First-principles data

compound  symmetry  functional  remark  magnetic moment [μ_B/atom]
CsGdHgSe3  Cmcm  r2SCANh  in its own antiferromagnetic order  0.0
monoclinic CuO  C2/c, monoclinic  r2SCAN+D4  in its own antiferromagnetic order  0.0